Computed values

formula & space group & method & result & lab value \\
\hline
monoclinic SmLuO$_2$(O$_2$) & Cm & r²SCAN & density 8.29 g/cc; energy above the lowest-energy combination of other phases 34 meV atom⁻¹ & - \\
patrónite (VS$_4$) & - & r2SCAN+rVV10 & density 2.83 g/cc; energy above the lowest-energy combination of other phases -28 meV atom⁻¹; E$_{coh}$ 4.11 eV/atom & density = 2.83 g/cm³ (patronite, calculated from X-ray cell) \\
hexagonal intermetallic BaPdCu & P$\bar{6}$m2 & DFT-LDA & density 7.37 g/cc; energy above the lowest-energy combination of other phases 106 meV atom⁻¹; N(E$_F$) 0.40 per eV per atom & - \\
monoclinic Zn$_3$TeS$_2$ & Cc & r²SCAN & density 4.82 g/cc; energy above the lowest-energy combination of other phases 42 meV atom⁻¹; E$_{coh}$ 2.90 eV/atom & - \\
triclinic Y$_4$CoGa$_3$W$_4$O$_{24}$ & P1 & r2SCAN+rVV10 & density 7.18 g/cc; energy above the lowest-energy combination of other phases -4 meV atom⁻¹; E$_{coh}$ 6.47 eV/atom & - \\
monoclinic palladium copper hydride (Pd$_4$CuH$_2$) & C2/m & r²SCAN & density 10.60 g/cc; energy above the lowest-energy combination of other phases 46 meV atom⁻¹; E$_{coh}$ 3.62 eV/atom; N(E$_F$) 0.28 per eV per atom & - \\
triclinic sodium aluminum tin germanide (NaAlSn$_4$Ge) & P1 & r2SCAN+rVV10 & density 4.81 g/cc; energy above the lowest-energy combination of other phases 48 meV atom⁻¹; E$_{coh}$ 3.32 eV/atom & - \\
Ca11Bi2O11 & Pmna & rev-vdW-DF2 & density 4.55 g/cc; energy above the lowest-energy combination of other phases 44 meV atom⁻¹; N(E$_F$) 0.03 per eV per atom & - \\
Ba3Sc2IrO9 & P-3m1 & r²SCAN & density 6.66 g/cc; energy above the lowest-energy combination of other phases 19 meV atom⁻¹; E$_{coh}$ 5.97 eV/atom & - \\
rhombohedral lithium scandium sulfide (LiSc$_3$S$_4$) & R$\bar{3}$m & r2SCAN+rVV10 & density 3.19 g/cc; energy above the lowest-energy combination of other phases 26 meV atom⁻¹; E$_{coh}$ 5.42 eV/atom; N(E$_F$) 0.38 per eV per atom & - \\
trigonal MoBSe$_3$ & P$\bar{3}$m1 & r2SCAN+rVV10 & density 6.06 g/cc; energy above the lowest-energy combination of other phases 6 meV atom⁻¹; E$_{coh}$ 4.62 eV/atom & - \\
monoclinic Na$_2$SbBr$_5$ & C2 & r2SCAN+rVV10 & density 3.79 g/cc; energy above the lowest-energy combination of other phases 50 meV atom⁻¹; E$_{coh}$ 2.73 eV/atom & - \\
Co2NiGaGe2 & Cmmm & GGA-PBEsol & density 8.03 g/cc; energy above the lowest-energy combination of other phases -2 meV atom⁻¹; N(E$_F$) 0.38 per eV per atom & - \\
CoAlO3 & R-3 & r2SCAN+U & density 5.21 g/cc; energy above the lowest-energy combination of other phases 48 meV atom⁻¹ & - \\
hexagonal thulium tantalum boride (TmTa$_3$B$_8$) & P6/mmm & r²SCAN & density 11.53 g/cc; energy above the lowest-energy combination of other phases 28 meV atom⁻¹; N(E$_F$) 0.19 per eV per atom & - \\
RbGdTi2O6 & Cmc21 & r²SCAN & density 5.84 g/cc; energy above the lowest-energy combination of other phases 56 meV atom⁻¹; E$_{coh}$ 6.35 eV/atom & - \\
tetragonal SiP & I4/m & r²SCAN & density 2.31 g/cc; energy above the lowest-energy combination of other phases 28 meV atom⁻¹; E$_{coh}$ 4.19 eV/atom & SiP (Cmc21): density = 2.4 g/cm³ (powder) \\
tetragonal intermetallic KMn$_2$Bi$_2$ & I4/mmm & r2SCAN+rVV10 & density 6.59 g/cc; energy above the lowest-energy combination of other phases 25 meV atom⁻¹; E$_{coh}$ 2.81 eV/atom; N(E$_F$) 0.29 per eV per atom & - \\
orthorhombic lithium palladium hydride (LiPd$_3$H$_4$) & Pbam & GGA-PBEsol & density 8.15 g/cc; energy above the lowest-energy combination of other phases 19 meV atom⁻¹; N(E$_F$) 0.17 per eV per atom & - \\
monoclinic sodium calcium tin chloride (NaCaSnCl$_5$) & Cm & r2SCAN+rVV10 & density 2.63 g/cc; energy above the lowest-energy combination of other phases 79 meV atom⁻¹; E$_{coh}$ 3.64 eV/atom & - \\
monoclinic SnGeSi$_4$ & P2/m & r²SCAN & density 3.65 g/cc; energy above the lowest-energy combination of other phases 53 meV atom⁻¹; E$_{coh}$ 4.25 eV/atom & - \\
hexagonal lithium niobium oxide (LiNbO$_2$) & P6$_3$/mmc & r²SCAN & density 5.75 g/cc; energy above the lowest-energy combination of other phases -116 meV atom⁻¹; E$_{coh}$ 6.03 eV/atom & - \\
ErLuTe2 & R-3m & r²SCAN & density 8.92 g/cc; energy above the lowest-energy combination of other phases 72 meV atom⁻¹; N(E$_F$) 0.55 per eV per atom & - \\
trigonal nickel tantalum oxide (Ni$_4$Ta$_2$O$_9$) & P$\bar{3}$c1 & r²SCAN & density 7.82 g/cc; energy above the lowest-energy combination of other phases 19 meV atom⁻¹; E$_{coh}$ 6.05 eV/atom & - \\
tetragonal zinc tin sulfide (Zn$_2$SnS$_4$) & I$\bar{4}$2m & r²SCAN & density 3.98 g/cc; energy above the lowest-energy combination of other phases 42 meV atom⁻¹; E$_{coh}$ 3.30 eV/atom & - \\
2H-LiNbSe$_2$ & - & r2SCAN+rVV10 & density 5.96 g/cc; energy above the lowest-energy combination of other phases -33 meV atom⁻¹; E$_{coh}$ 4.70 eV/atom & - \\
tetragonal thallium gold selenide (TlAuSe$_2$) & I$\bar{4}$2d & r2SCAN+rVV10 & density 8.17 g/cc; energy above the lowest-energy combination of other phases 164 meV atom⁻¹; E$_{coh}$ 2.97 eV/atom; N(E$_F$) 0.05 per eV per atom & - \\
CdZn2Sb3 & P21/c & r²SCAN & density 6.17 g/cc; E$_{coh}$ 2.01 eV/atom & - \\